Calculated properties

crystal & system & method & remark & result \\
\hline
Ti-doped Σ7 (321)[-111] symmetric tilt grain boundary of fcc Ir & 1.21 solute atoms per nm² & RPBE & the same calculation in r2SCAN missed its lab check; the solute's site lies off the boundary plane & solute segregation energy from its most stable site in bulk Ir to the most favourable segregation site (negative for exothermic segregation) -0.04 eV \\
S diffusion along the coincidence interface of Ir(111) with bcc Ta(110) & matched at 6:5 surface cells, rotated by 19.5°, Ta strained by 0.8% and -1.3% & RPBE & the same calculation in r2SCAN missed its lab check; an idealized interface; metastable, as the host can rebuild around the defect; the defect probably lies lower away from the interface & E_segr vs the solute in its ground-state site in bulk Ir (<0 = bound) -1.38 eV \\
In diffusion along the coincidence interface of Ir(111) with O-terminated α-quartz SiO2(0001) & matched at 13:4 surface cells, rotated by 13.9°, SiO2 strained by -0.4% and -0.4% & r²SCAN & this method missed its lab check; an idealized interface; metastable, as the host can rebuild around the defect & E_segr vs the solute in its ground-state site in bulk Ir (<0 = bound) -1.99 eV \\
O diffusion along the coincidence interface between Ir (111) and the N-terminated (0001) face of WC-type TaN & matched at 16:13 surface cells, rotated by 13.9°, TaN strained by 2.7% and 2.7% & r²SCAN & this method missed its lab check; an idealized interface; metastable, as the host can rebuild around the defect; some host atoms leave their sites in the lowest form & E_segr vs the solute in its ground-state site in bulk Ir (<0 = bound) -2.27 eV \\